Computed values

When an As atom (bonded to 1 Ga at 2.45 Å, 1 Al at 2.59 Å and 1 In at 2.67 Å; 2.3 Å from the defect's centre; 0.8 Å into the In0.5Ga0.5As from the interface) at an As dangling bond (backed by one Al, one Ga and one In) with added OH (charge -2; 0.1 Å into the In0.5Ga0.5As from the interface) in a stack of Al2O3/As-terminated In0.5Ga0.5As(001) is calculated with HSE06 (remark: one small model of the interface; the alloy is an ordered stand-in; the passivant doesn't stay bonded at the defect; the defect has rebonded away from its first site), the q_As (IAO, ground state) is -0.34 e.

We ran HSE06 on an As atom (bonded to 2 Ga at 2.48 to 2.54 Å and 1 As at 2.48 Å; 0.0 Å from the defect's centre; 1.2 Å into the GaAs from the interface) at an As dangling bond (backed by two Ga and one As) (charge -1; 1.2 Å into the GaAs from the interface) in a stack of Al2O3/As-terminated GaAs(001) (remark: one small model of the interface) and found that its q_As (IAO, ground state) is -0.10 e.